Calculations on Ni2RuW [No. 139] with DFT-r2SCAN yield an E_form of 0.02 eV atom⁻¹.

With PET-OMat-S (machine-learned potential), we obtain for GaIn2Sb3 [No. 119] an isotropic shear modulus μ (Hill approximation) of 19.42 GPa, an aggregate Young's modulus Y (VRH) of 49.61 GPa, an elastic stiffness constant C11 of 66.57 GPa, an elastic stiffness constant C12 of 15.52 GPa, an elastic stiffness constant C13 of 29.02 GPa and an elastic stiffness constant C33 of 54.08 GPa.

With r2SCAN+rVV10, we obtain for Au2Ti [No. 139] a calculated band gap of 0.00 eV.

Calculations on Zr2PdSi2 [C2/m] with r2SCAN+SOC yield a volume of 17.0 Å^3/atom.

With DFT-r2SCAN, we obtain for GaPS2Se2 [P1] a CBM effective mass of 0.91 m_0.

With RS-DDH, we obtain for Al2Ga2P3Sb [No. 160] a calculated band gap of 0.75 eV.

With r2SCAN+D3(BJ)-ATM, we obtain for ZrSe5 [No. 63] (-2.4% [001] uniaxial strain) a strain energy Es of 3.573 meV per atom and a stress along the uniaxial loading direction (positive for tension) of -1.834 GPa.

With AM05, we obtain for In3GaB2As6 [P3m1] (remark: doubtful: it includes the strain energy of another functional's geometry) an E_form of 0.12 eV atom⁻¹.

With HLE17, we obtain for GeSi11 [No. 25] a CBM effective mass of 0.31 m_0.

Calculations on Pb2CdS3 [No. 71] (biaxially strained by +0.8% in the (001) plane) with evGW0@r2SCAN yield a calculated band gap of 1.28 eV.

With DFT-r2SCAN, we obtain for CoPdNi4 [Cmmm] (+2.25% biaxial strain in the (001) plane, other dimensions held) a DOS near EF (about ±0.2 eV) of 1.088 states/eV per atom, a spin polarisation in the vicinity of the Fermi level of -71.04 %, a maximum site-projected spin moment of 2.138 μB, a strain energy Es of 13.89 meV per atom and a mean biaxial stress (tension positive) of 7.930 GPa.

With DFT-HSE06, we obtain for Re2V [No. 139] a lowest q = 0 optical phonon frequency ν_opt (minus sign if imaginary) of 155.2 cm-1.